Calculated properties

Formula, Space group, Theory, Formation energy per atom [eV atom⁻¹], experimental value
rhombohedral Ca2Ir9B6, "R-3m, no. 166", PBE, -0.45, -
InGaAl2Sb4, I-4, r2SCAN, -0.25, -
LaPCl, P21/c, r2SCAN+rVV10, -2.03, -
cubic manganese monosilicide (MnSi), "Pm-3m, no. 221", PBE, -0.31, "MnSi (P213): formation enthalpy = -60.2 kJ/mol, or -0.312 eV/atom"